Computed values

- scandium trialuminide (Al₃Sc) (Pm3̄m), Ge diffusion via vacancies, substituting for Al, as a complex with a vacant Al site: PBEsol on r²SCAN geometries (remark: not checked against measurements; activation energies built on it missed their lab check) barrier to long-range 3D migration 1.14 eV, highest saddle-point energy for solute jumps, relative to the most stable solute–vacancy pair 0.94 eV
- single Al vacancy on Al₃Nb(101) (D0_22 phase, Al termination), without reconstruction, thermodynamically most stable termination: PBEsol (remark: the same calculation in r2SCAN missed its lab check on pure metals' adatoms; this ideal face wouldn't be stable in equilibrium) Em (∥ [010]) 0.73 eV, migration barrier across [010] 0.81 eV
- TaSi2 (P6222), Ta vacancy: PBEsol (remark: the same calculation in r2SCAN missed its lab check on diffusion in compounds; a lower path may exist) migration barrier in the basal plane 5.21 eV, basal-plane diffusion activation energy Q, E_f + Em, stoichiometric composition at 300 °C 7.31 eV, migration energy along the c axis 5.21 eV, c-axis diffusion activation energy Q, E_f + Em, stoichiometric composition at 300 °C 7.31 eV
- tungsten carbide (WC) (P6̄m2), Si diffusion via vacancies, substituting for C, as a complex with a vacant C site: r2SCAN (remark: not checked against measurements; activation energies built on it missed their lab check) barrier to migration parallel to the (001) plane 3.69 eV, upper bound on the 3D migration barrier 6.80 eV, highest saddle-point energy for solute jumps, relative to the most stable solute–vacancy pair 2.36 eV
- β-silicon nitride, Geᵢ migration, path: the lowest for long-range travel along one line, charge 0: PBEsol (remark: not checked against measurements) migration energy ΔEm 0.07 eV, pressure derivative of the migration barrier, dE_m/dP -0.4 Å³, slope of migration energy vs. tensile biaxial strain in the (001) plane -12 meV/%, strain derivative of the migration barrier for uniaxial stress along [100] (tensile strain positive) -3 meV/%
- adsorbed Pt atom on I4/mmm Pt₂Si(101) with Pt termination, without reconstruction, thermodynamically most stable termination: r2SCAN (remark: this method missed its lab check on pure metals' adatoms; this ideal face wouldn't be stable in equilibrium) Em (∥ [010]) 0.48 eV, sum of formation and migration energies for diffusion along [010], stoichiometric composition at 300 °C 1.89 eV, migration barrier across [010] 0.64 eV, E_f + Em, diffusion ⊥ [010], stoichiometric, 300 °C 2.06 eV
- gold (Au) (Fm3̄m), Co–vacancy pair moving on the Au sublattice, path: the lowest for long-range travel: r2SCAN migration energy ΔEm 0.59 eV
- diffusion of the Mo vacancy in bulk tetragonal MoSi2: PBEsol (remark: the same calculation in r2SCAN missed its lab check) activation barrier for migration 5.62 eV